| Formula | Space group | System | Functional | Remark | Electron affinity [eV] |
|---|---|---|---|---|---|
| orthorhombic MgO8Sn7 | Amm2 | two-dimensional structure, 1 ML | LDA | doubtful | 2.33 |